DFT results

DFT (PBEsol) gives orthorhombic MgCdZn$_{3}$O$_{5}$ in Imm2 a directionally averaged hole effective mass (harmonic mean) of 0.505 m₀, a G$_{Hill}$ of 33.73 GPa, a Young's modulus (Voigt–Reuss–Hill average) of 93.18 GPa, a Poisson's ratio (Hill) of 0.381 and a v$_{L}$ (polycrystal) of 5.673 km/s.

vdW-DF3-opt2 predicts that trigonal CsTlSnF$_{6}$ in P312 has a directionally averaged hole effective mass (harmonic mean) of 4.957 m₀.